DFT results

Formula	Space group	Case	Functional	Remark	Calculated direct gap E_g^dir [eV]	observed
NdVO4 (neodymium orthovanadate)	I4_1/amd	at the r2SCAN geometry	B3LYP	4f levels left out	4.81	band gap 3.72 eV (zircon, single crystal, optical absorption)